Calculated properties

[r2SCAN+D3(BJ)] Ta5GaB2 [Fmmm], neutral Ga-on-Ta antisite (14-fold site), 32-atom cell, from the pure elements: formation enthalpy = 1.23 eV
[r2SCAN] Ga₂AlP₂As [Pmm2], neutral Ga monovacancy (V_Ga) (site 4 of 4), 24-atom host supercell, chemical potentials taken from the elemental phases (remark: doubtful: the cell isn't fully relaxed): formation enthalpy = 4.82 eV
[SevenNet-0 (machine-learned potential)] SrHfO₃ [R3̄c], neutral Hf monovacancy (V_Hf), 30-atom host supercell, chemical potentials taken from the elemental phases (remark: doubtful: the cell's symmetry or starting geometry may have kept it from a lower structure): formation enthalpy = 16.34 eV
[PBEsol] BaCrSeO₆ [C2], neutral O self-interstitial (Oᵢ), 27-atom host supercell, chemical potentials taken from the elemental phases: formation enthalpy = 0.77 eV
[HSE06] Ba₃Ti₂SnO₉ [P3̄m1], neutral O monovacancy (V_O) (next to 2 Ti), 30-atom host supercell, chemical potentials taken from the elemental phases (remark: doubtful: it includes the strain energy of another functional's geometry): formation enthalpy = 6.08 eV
[r2SCAN] Sc₃Rh₄Ga [R3̄m], neutral Ga monovacancy (V_Ga), 32-atom host supercell, chemical potentials taken from the elemental phases: formation enthalpy = 3.08 eV
[PBEsol] Sr3NiAg [P-1], neutral B interstitial, 30-atom cell, from the pure elements: formation enthalpy = -0.02 eV
[r2SCAN+SOC] Ba2Sc2Sb2P [I4/mmm], neutral Sc-on-Sb antisite, 35-atom cell, from the pure elements: formation enthalpy = 4.59 eV
[r2SCAN] CdPo [F4̄3m], neutral Po antisite on the Cd site (Po_Cd), 32-site supercell, μ_Cd at the Cd-rich limit: formation enthalpy = 3.56 eV
[r2SCAN] BaCuPS₄ [I4̄], neutral Cu monovacancy (V_Cu), 28-atom host supercell, chemical potentials taken from the elemental phases: formation enthalpy = 0.34 eV
[r2SCAN] CaAu₂In [Fm3̄m], neutral Ca antisite on the Au site (Ca_Au), 32-atom host supercell, chemical potentials taken from the elemental phases (remark: doubtful): formation enthalpy = 0.35 eV
[PET-OMat-S (machine-learned potential)] Hf₄CrN₅ [R3̄m], neutral N monovacancy (V_N) (site 1 of 3), 40-atom host supercell, chemical potentials taken from the elemental phases: formation enthalpy = 3.38 eV